Computed values

a-InGaZnO4 (low density, 5.24 g/cc), O atom (bonded to 1 Ga and 3 Zn; 3.52 Å from the defect) at an O vacancy holding one H (charge -1; as H on metal; the missing O was bonded to 1 In and 2 Zn; nearest metals In at 1.7 Å, Zn at 1.8 Å, Zn at 1.9 Å, Zn at 2.5 Å and Zn at 3.2 Å) by DFT-r2SCAN (remark: such values missed their lab check; a learned potential made the glass; metals trap two of the electrons, and in HSE06 such forms are almost never as stable as charge +1) => quadrupole coupling C_Q of ¹⁷O -3.04 MHz, field-gradient asymmetry η 0.89